HSE06 predicts that oxygen vacancy near the a-SiO$_{2}$/a-InGaZnO$_{4}$ interface (6.3 Å into the amorphous InGaZnO4 from interface 2, total charge 0, reaction: the O vacancy + H2 → 2 H on its cations) (remark: one path at one site in one model; an end point may not be fully relaxed; more than one step, with one saddle converged; not checked against measurements) has an energy of the transition state relative to the neutral site alone and H2 in the gas of 1.38 eV.

HISS gives oxygen vacancy near the a-HfO$_{2}$/a-InGaZn$_{4}$O$_{7}$ interface (0.9 Å into the amorphous InGaZn4O7 from interface 2, total charge 0, reaction: the O vacancy + H2 → 2 H on its cations) (remark: one path at one site in one model; an end point may not be fully relaxed; more than one step, with one saddle converged; not checked against measurements) an energy of the transition state relative to the neutral site alone and H2 in the gas of 1.19 eV.